Simulation summary

Q: What does r²SCAN+rVV10 give for a short-circuited metal-insulator-metal stack (metal: Pt(111), insulator: wurtzite AlN(0001)) (8 cation planes thick, fcc Pt strained to fit the film, abrupt single-domain model, with 1 N removed and 1 O added for each outermost cation at its top interface, polarized toward the top interface) (remark: not checked against measurements; an electrode reconstructed)?
A: The out-of-plane polarization in the film's middle as a share of the bulk's is 94 %.

Q: What does r²SCAN+rVV10 give for a short-circuited TiN(111)/Hf0.5Zr0.5O2(001)/TiN(111) capacitor with a polar Pca2_1 film and Ti-terminated electrodes (8 cation planes thick, ordered alloy, rock-salt TiN strained to fit the film, single domain, polarization counted from cubic fluorite, with Al in place of all the outermost cations and 1/2 O removed for each outermost cation at its top interface, polarized away from the top interface) (remark: not checked against measurements; the film became distorted at an interface)?
A: The out-of-plane polarization in the film's middle as a share of the bulk's is 78 %.

Q: What does r²SCAN+rVV10 give for tetragonal (P4mm) PbTiO3(001) sandwiched between short-circuited Cu(001) electrodes (thickness 16 cation planes, TiO2 at the lower interface and PbO at the upper, fcc Cu at the film's in-plane lattice constant, abrupt interfaces, one domain, P↑ pointing at the top interface) (remark: not checked against measurements; the electrode is strained by up to 8.7%; a band edge is near the Fermi level in r2SCAN+rVV10, so carriers may spill into the film)?
A: The out-of-plane polarization in the film's middle as a share of the bulk's is 90 %.

Q: What does r²SCAN+rVV10 give for FE PbZr0.5Ti0.5O3 (tetragonal, P4mm, (001) orientation) between the Ni-terminated faces of two NiAl(001) electrodes shorted together (17 cation planes thick, ending in (Zr,Ti)O2, ordered alloy, CsCl-type NiAl strained to fit the film, abrupt single-domain model) (remark: not checked against measurements; carriers spilled into the film in r2SCAN+rVV10, so barriers and fields reflect a pinned band edge, not the interface)?
A: The out-of-plane polarization in the film's middle as a share of the bulk's is 87 %.

Task: estimate the r²SCAN+rVV10 result for a shorted capacitor of wurtzite Al0.67Sc0.33N (0001) between Au(001) electrodes (8 cation planes thick, ordered alloy with zigzag chains of the rarer cation, fcc Au strained to fit the film, abrupt single-domain model) (remark: not checked against measurements).
Answer: out-of-plane polarization in the film's middle as a share of the bulk's 95 %

Q: What does r²SCAN+rVV10 give for a wurtzite-type Zn0.67Mg0.33O(0001) capacitor with Ta-terminated TaC(111) electrodes at zero bias (single-domain film 8 cation planes thick, less abundant cation ordered in zigzag chains, TaC in the rock-salt structure strained to match the film) (remark: not checked against measurements; an interface reacted; a band edge is near the Fermi level in r2SCAN+rVV10, so carriers may spill into the film)?
A: The out-of-plane polarization in the film's middle as a share of the bulk's is 99 %.

Q: What does r²SCAN+rVV10 give for a short-circuited TiN(111)/ZrO2(001)/TiN(111) capacitor with a polar Pca2_1 film and Ti-terminated electrodes (8 cation planes thick, rock-salt TiN strained to fit the film, abrupt single-domain model, polarization counted from cubic fluorite, with 1/2 O removed and 1/2 N added for each outermost cation at its top interface, polarized away from the top interface) (remark: not checked against measurements; a band edge is near the Fermi level in r2SCAN+rVV10, so carriers may spill into the film)?
A: The out-of-plane polarization in the film's middle as a share of the bulk's is 83 %.

Task: estimate the r²SCAN+rVV10 result for a Pca2_1 Hf0.5Zr0.5O2(111) ferroelectric capacitor with Ir(111) electrodes under short-circuit boundary conditions (6 cation planes thick, ordered alloy, fcc Ir strained to fit the film, abrupt single-domain model, polarization counted from cubic fluorite, with 1/2 O added and 1/2 H added for each outermost cation at its top interface, polarized toward the top interface) (remark: not checked against measurements).
Answer: out-of-plane polarization in the film's middle as a share of the bulk's 129 %